Simulation summary

compound	symmetry	case	functional	result
Mo2WNbS8	P3m1, #156	-1% equibiaxial strain in (0001)	PBE+D3(BJ)	density of states within about 0.4 eV of the Fermi level 0.187 states/eV per atom; energy relative to the unstrained cell 3.416 meV/atom; mean in-plane stress, positive in tension -2.920 GPa
Al8CuPtIr2	C222, #21	-	PBEsol	lattice constant a 5.233 Å; lattice constant b 8.451 Å; lattice constant c 8.441 Å; density 7.641 g/cm³; mean distance to the nearest neighbour 2.580 Å; shortest distance from Pt to its first shell of neighbours 2.590 Å